DFT results

Crystal & System & Theory & Remark & Result \\
\hline
initially bare Ge(100), with buckled dimers (p(2×2)), then modified (added HBr: 0.8 per nm²) & recoil ejection of Br from the surface, kick along the outward normal to the Br atom, which has 1 Br-Ge bond to the surface and is outermost, 1.28 nm² cell at 0 K, one trajectory after a recoil of 3.839 eV & r2SCAN molecular dynamics & - & height gained by the bromine atom after 18.39 fs 0.54 Å; height gained by the bromine atom after 38.19 fs 1.04 Å; height gained by the bromine atom after 60.19 fs 1.50 Å; height gained by the bromine atom after 90.99 fs 2.03 Å; height gained by the bromine atom after 126.19 fs 2.51 Å \\
HBr-modified a-HfO2 (0.8 HBr per nm² added to the bare surface) & recoil ejection of Br from the surface, single trajectory, topmost Br bonded to 1 surface Hf atom and given 5.534 eV of kinetic energy along the outward normal, 1.19 nm² supercell, T = 0 K & r2SCAN molecular dynamics & the fragment may still share charge with the slab where its flight was stopped; a learned potential made the glass & height gained by the bromine atom after 14.8 fs 0.53 Å; height gained by the bromine atom after 29.8 fs 1.02 Å; height gained by the bromine atom after 47.8 fs 1.54 Å; height gained by the bromine atom after 65.8 fs 2.01 Å; height gained by the bromine atom after 86.8 fs 2.51 Å; height gained by the bromine atom after 110.8 fs 3.03 Å \\